the reaction Mo(N(CH3)2)4* → Mo(CH3NCH2)(N(CH3)2)3* + H* on Si-terminated tetragonal MoSi2(112) precovered with 6.1 Cl per nm², 1.65 nm² cell | harmonic transition-state theory on RPBE//rev-vdW-DF2 (remark: the surface itself rearranges; includes a transfer of charge that depends on the cell, and is probably overstated; the layer rearranges into a higher form than its reference, and a lower one may exist; the search may have missed a lower arrangement of the layer; may include a further rebuilding of the surface; may be too fast, as any rise to the separated fragments isn't counted) | log10 k_fwd (s⁻¹) at 200 °C: -39.2 | log10 k_fwd (s⁻¹) at 300 °C: -31.0 | log10 k_fwd (s⁻¹) at 400 °C: -25.3
reaction RuCp(CO)2* → Ru(CO)2* + (Cp)* on Ru(10-11) | harmonic transition-state theory on optB88-vdW//rev-vdW-DF2 (remark: the same calculation in rev-vdW-DF2 missed its lab check on barriers; a much lower path may exist; DFT didn't follow the whole path) | log10 k_fwd (s⁻¹) at 200 °C: -1.0 | log10 k_fwd (s⁻¹) at 300 °C: 1.5 | log10 k_fwd (s⁻¹) at 400 °C: 3.2 | log10 k_b (s⁻¹ per site, unit coverages) at 300 °C: -2.3
splitting of Ir(CH2CHCH2)(CO)3* into Ir(CO)3* and CH2CHCH2* on the (211) face of iridium with preadsorbed hydrogen at 5.5 × 10¹⁴ cm⁻², 1.82 nm² cell | harmonic transition-state theory on RPBE//rev-vdW-DF2 (remark: an adsorbed state may be short-lived; it may split as it lands; the barrier may be far too high, as the path may not begin at the reactant's lowest pose; may be too fast, as any rise to the separated fragments isn't counted) | log10 k_fwd (s⁻¹) at 200 °C: 3.2 | log10 k_fwd (s⁻¹) at 300 °C: 4.8 | log10 k_fwd (s⁻¹) at 400 °C: 5.9
the reaction MoO2(acac)2* → MoO(acac)2* + O* on Mo(321), acac: acetylacetonate | harmonic transition-state theory on rev-vdW-DF2 (remark: this method missed its lab check on barriers; the barrier may be far too high, as the path may not begin at the reactant's lowest pose) | log10 k_fwd (s⁻¹) at 200 °C: 5.7 | log10 k_fwd (s⁻¹) at 300 °C: 7.1 | log10 k_fwd (s⁻¹) at 400 °C: 8.1 | log10 k_b (s⁻¹ per site, unit coverages) at 300 °C: -4.2
the reaction AlH3(N(CH3)3)* → AlH3* + N(CH3)3* on Al/Ni-terminated NiAl(110) precovered with 3.0 (EtCp) per nm², 1.64 nm² cell | harmonic transition-state theory on rev-vdW-DF2 (remark: this method missed its lab check on clean surfaces' barriers; the layer rearranges into a higher form than its reference, and a lower one may exist; only an estimate, as no saddle converged; may be too fast, as any rise to the separated fragments isn't counted) | log10 k_fwd (s⁻¹) at 200 °C: 5.1 | log10 k_fwd (s⁻¹) at 300 °C: 6.3 | log10 k_fwd (s⁻¹) at 400 °C: 7.1
the reaction Rh(cod)(Cp)* + O* → Rh(cyclo[CCHCHCHCH])(cod)* + OH* on Rh(111) precovered with 7.6 O per nm², 1.57 nm² cell, cod: 1,5-cyclooctadiene | harmonic transition-state theory on rev-vdW-DF2 (remark: this method missed its lab check on clean surfaces' barriers; the layer rearranges into a higher form than its reference, and a lower one may exist; the layer has a lower arrangement that the search missed; the search may have missed a lower arrangement of the layer; may be too fast, as any rise to the separated fragments isn't counted) | log10 of the site-normalized forward rate constant in s⁻¹ at unit coverages, 200 °C: 7.3 | log10 of the site-normalized forward rate constant in s⁻¹ at unit coverages, 300 °C: 8.3 | log10 of the site-normalized forward rate constant in s⁻¹ at unit coverages, 400 °C: 9.0
elementary step SiH3N(CH3)2* → N(CH3)2* + SiH3* on NiSi(111) (Ni/Si termination) precovered with 6.9 Cl per nm², 1.16 nm² cell | harmonic transition-state theory on RPBE//rev-vdW-DF2 (remark: the layer rearranges into a higher form than its reference, and a lower one may exist; only an estimate, as no saddle converged; may be too fast, as any rise to the separated fragments isn't counted; the reactant is unbound in this method, so this means little) | log10 k_fwd (s⁻¹) at 200 °C: -11.4 | log10 k_fwd (s⁻¹) at 300 °C: -7.5 | log10 k_fwd (s⁻¹) at 400 °C: -4.8
*CH3C(CH3)NCCHN → *CH3C(CH2)NCCHN + *H on the Co/Si-terminated CoSi2(110) facet | harmonic transition-state theory on rev-vdW-DF2 (remark: this method missed its lab check on barriers) | log10 k_fwd (s⁻¹) at 200 °C: 2.3 | log10 k_fwd (s⁻¹) at 300 °C: 4.0 | log10 k_fwd (s⁻¹) at 400 °C: 5.2 | log10 k_b (s⁻¹ per site, unit coverages) at 300 °C: 6.9